Q: What does r2SCAN+rVV10 give for C<sub>15</sub>H<sub>18</sub>Cl<sub>2</sub>S<sub>2</sub> (C2/c)?
A: The energy above hull is 107 meV/atom, the cohesive energy is 4.60 eV/atom and the density is 1.51 g/cm³.